Calculated properties

SnPt₁₀Ge [P1̄] by GAM (remark: doubtful: it includes the strain energy of another functional's geometry) -> energy of formation -0.3 eV per atom